Computed values

ωB97X-D3(BJ) run on gaseous TaPhF4⁺, doublet, cation of: tetrafluoro(phenyl)tantalum finished: Hirshfeld spin population per F atom = 0.00